Computed values

Q: What does r2SCAN meta-GGA give for substitutional ruthenium on the zirconium site in monoclinic ZrO2 (q = -2) (remark: such values missed their lab check)?
A: The O 1s EB(defective) − EB(pristine) in the initial-state picture for an atom 2.9 Å from the defect centre is -0.94 eV, the O 1s EB(defective) − EB(pristine) in the initial-state picture for an atom 3.4 Å from the defect centre is -0.29 eV and the O 1s EB(defective) − EB(pristine) in the initial-state picture for an atom 3.7 Å from the defect centre is -0.31 eV.

Task: estimate the r2SCAN meta-GGA result for interstitial oxygen paired with interstitial oxygen in ZrHfO4 in Pc, monoclinic (polar orthorhombic phase, alternating Hf/Zr (001) layers, charge state 0, O site coordinated by 2 Zr (2.04–2.16 Å) and 1 Hf (2.13 Å)) (remark: such values missed their lab check).
Answer: initial-state O 1s core-level binding-energy shift relative to the perfect crystal (single atom 3.3 Å from the defect center, lower value of the 2 inequivalent sites at that distance) -0.08 eV, initial-state ΔEB(O 1s) w.r.t. perfect crystal (one atom at r = 3.3 Å from defect center, higher-valued of 2 site types at this r) 0.27 eV, O 1s EB(defective) − EB(pristine) in the initial-state picture for an atom 3.4 Å from the defect centre -0.02 eV, initial-state O 1s core-level binding-energy shift relative to the perfect crystal (single atom 3.6 Å from the defect center, lower value of the 2 inequivalent sites at that distance) -0.06 eV, initial-state ΔEB(O 1s) w.r.t. perfect crystal (one atom at r = 3.6 Å from defect center, higher-valued of 2 site types at this r) 0.04 eV and O 1s EB(defective) − EB(pristine) in the initial-state picture for an atom 4.6 Å from the defect centre 0.24 eV

Task: estimate the r2SCAN meta-GGA result for substitutional carbon on the oxygen site in α-Al2O3 (q = +2) (remark: such values missed their lab check).
Answer: O 1s binding energy shift from the defect-free crystal in the initial-state approximation, for one atom 2.8 Å from the defect centre (highest value of 3 site types at this distance) 1.12 eV, initial-state O 1s core-level binding-energy shift relative to the perfect crystal (single atom 2.9 Å from the defect center, lower value of the 2 inequivalent sites at that distance) 0.69 eV, initial-state ΔEB(O 1s) w.r.t. perfect crystal (one atom at r = 2.9 Å from defect center, higher-valued of 2 site types at this r) 0.80 eV, O 1s EB(defective) − EB(pristine) in the initial-state picture for an atom 3.2 Å from the defect centre 0.84 eV, O 1s EB(defective) − EB(pristine) in the initial-state picture for an atom 3.7 Å from the defect centre 1.01 eV and O 1s EB(defective) − EB(pristine) in the initial-state picture for an atom 4.3 Å from the defect centre 0.99 eV

Q: What does r2SCAN meta-GGA give for substitutional fluorine on the oxygen site in monoclinic HfO2 in P2_1/c, monoclinic (charge state -1, at the O site coordinated by 3 Hf at 2.04–2.14 Å) (remark: such values missed their lab check)?
A: The initial-state O 1s core-level binding-energy shift relative to the perfect crystal (single atom 2.9 Å from the defect center, lower value of the 2 inequivalent sites at that distance) is -0.24 eV, the initial-state ΔEB(O 1s) w.r.t. perfect crystal (one atom at r = 2.9 Å from defect center, higher-valued of 2 site types at this r) is -0.04 eV, the O 1s EB(defective) − EB(pristine) in the initial-state picture for an atom 3.0 Å from the defect centre is -0.24 eV, the O 1s EB(defective) − EB(pristine) in the initial-state picture for an atom 3.3 Å from the defect centre is -0.06 eV, the O 1s EB(defective) − EB(pristine) in the initial-state picture for an atom 3.6 Å from the defect centre is -0.03 eV and the O 1s EB(defective) − EB(pristine) in the initial-state picture for an atom 5.5 Å from the defect centre is -0.27 eV.